Calculated properties

Formula, Space group, Case, Method, Result
SrIr2B2, Fddd, +4.5% (001) biaxial strain, LDA, density of states within about 0.2 eV of the Fermi energy 0.268 states/eV per atom
AuIn2SnBi, P3m1, "(0001) in-plane biaxial strain of +3%, no out-of-plane cell relaxation", PBEsol, density of states within about 0.2 eV of the Fermi energy 0.488 states/eV per atom; strain energy Es 16.05 meV per atom; mean in-plane stress σ∥ (positive = tensile) 3.021 GPa
MnFe2Si, Fm-3m, -2% biaxial strain in the (001) plane, LDA, density of states within about 0.2 eV of the Fermi energy 0.870 states/eV per atom; average electron speed at the Fermi level 1.446 10⁵ m/s; near-EF spin polarization 92.12 %; largest atomic spin magnetic moment 2.243 μ_B; MAE (positive for easy axis) 0.003 meV per atom; Ku 0.051 MJ/m³
Ti4IrNi3, R-3m, -0.8% (0001) biaxial strain, PBEsol, density of states within about 0.2 eV of the Fermi energy 1.198 states/eV per atom; strain energy Es 1.375 meV per atom; mean in-plane stress σ∥ (positive = tensile) -2.170 GPa
WIr4Ag3, I4/mmm, -, optB88-vdW, density of states within about 0.2 eV of the Fermi energy 0.975 states/eV per atom
TiPt2Al4, R-3m, -, vdW-DF-C09, density of states within about 0.2 eV of the Fermi energy 0.641 states/eV per atom; near-EF spin polarization 31.97 %; largest atomic spin magnetic moment 0.348 μ_B
MgRuCuZn, Pmmm, "+3.6% biaxial strain in the (001) plane, other dimensions held", PBEsol, density of states within about 0.2 eV of the Fermi energy 0.496 states/eV per atom; average electron speed at the Fermi level 3.843 10⁵ m/s; strain energy Es 31.60 meV per atom; mean in-plane stress σ∥ (positive = tensile) 9.828 GPa
ZnRhSi2, P4/nmm, "+4.5% uniaxial strain along [010], other dimensions held", LDA, "density of states within about 0.2 eV of the Fermi energy 0.306 states/eV per atom; strain energy Es 16.58 meV per atom; uniaxial stress (+ tensile, − compressive) 7.920 GPa"
Ti4VIn3, I4/mmm, uniaxially strained by +2% along [100], r2SCAN+SOC, "density of states within about 0.2 eV of the Fermi energy 0.566 states/eV per atom; strain energy Es 2.505 meV per atom; uniaxial stress (+ tensile, − compressive) 2.007 GPa"
Au2AlBO4, I-4, -, TPSS, density of states within about 0.2 eV of the Fermi energy 0.456 states/eV per atom
LuFe2CoC, P4/mmm, on the lattice of ScFe2CoC, PBEsol, density of states within about 0.2 eV of the Fermi energy 0.885 states/eV per atom; near-EF spin polarization 1.90 %; GH 142.1 GPa; VRH Young's modulus 360.3 GPa; elastic stiffness c11 528.2 GPa; elastic stiffness c12 151.7 GPa
MnAl2, P4/mmm, -, LDA, density of states within about 0.2 eV of the Fermi energy 0.684 states/eV per atom; average electron speed at the Fermi level 3.191 10⁵ m/s; near-EF spin polarization 6.89 %; largest atomic spin magnetic moment 1.262 μ_B